DFT results

Formula & Symmetry & Case & Method & Result \\
\hline
MgZnO2 & Pmmn & +1% biaxial strain in the (010) plane & DFT-PBEsol & longest Zn bond length in the first coordination shell 2.169 Å; lattice strain perpendicular to the (010) planes -0.885 % \\
ZnGeN2 & P21/c & +1% uniaxial strain along [100] & DFT-PBE & longest Zn bond length in the first coordination shell 2.114 Å; average transverse strain -0.238 % \\
ordered Cd$_{0.2}$Zn$_{0.8}$O & Cm & (001) in-plane biaxial strain of +0.8% & DFT-PBEsol & longest Zn bond length in the first coordination shell 1.991 Å; lattice strain perpendicular to the (001) planes -1.145 % \\
CdZn$_2$O$_3$ & Imm2 & (001) in-plane biaxial strain of +0.75% & DFT-PBEsol & longest Zn bond length in the first coordination shell 1.982 Å; lattice strain perpendicular to the (001) planes -1.220 % \\
Mg$_5$ZnO$_6$ & Cmmm & P = 5 GPa & DFT-PBEsol & longest Zn bond length in the first coordination shell 2.122 Å; ΔV/V$_0$ -2.812 % \\